Simulation summary

At the r2SCAN+rVV10 level, the (110) surface of HfTi2O6 [Pbcn] shows an ionization energy of 7.60 eV.

According to r²SCAN, C3Nb2Ta [C2/m] has a bulk modulus of 321 GPa.

According to r²SCAN, N3Sn2Ti5(01-15) [R-3m] has a surface energy of 1.24 J/m².

At the G₀W₀@r2SCAN level, Ga2InP3 [Cc] shows a calculated band gap by G0W0 of 2.30 eV.